Crystal	Space group	Case	Theory	Remark	Result
Mg3Y3CuZnGa	P3	Ga_i^{×}, relative to the pure elements, supercell of 27 atoms	PBEsol	-	ΔEf 0.33 eV
Ba2YS3	-	film, in (010) orientation,, thickness: approx. 13 Å, indexing: ordered cell	SOGGA	-	density of states within about 0.2 eV of the Fermi energy 0.394 states/eV per atom
Ni7PdCu2Ag2	P1	-	MACE-MPA-0 (machine-learned potential)	-	atomic volume 12.6 Å3/atom
In4P3Sb	Amm2	As substituting for Sb, 1 in 4	B3PW91	-	calculated largest energy gap near the Fermi level 0.958 eV; calculated energy gap between occupied and unoccupied states 0.958 eV
Au5Cu	P4/mmm	(110) surface, 4.0 Å film	HISS	doubtful: it includes the strain energy of another functional's geometry	E_surf 1.12 J/m²
Sc2Au4ZnGa (11-20) surface	R-3m	thickness t = 11.5 Å	HSE06	-	calculated band gap 0.00 eV
MoWO6	P-1	-	r²SCAN+rVV10	-	crystallographic density Dx 6.360 g/cm³; average nearest-neighbor distance 1.775 angstrom; lattice parameter a 5.340 angstrom; unit-cell parameter b 5.341 angstrom; cell length c 7.210 angstrom; mean nearest-neighbour (NN) distance of molybdenum for a coordination number of 4 1.835 angstrom
PdNi5Se8	I-4m2	neutral Se interstitial, 28-atom cell	optPBE-vdW	-	density of states within about 0.4 eV of the Fermi energy 0.586 states/eV per atom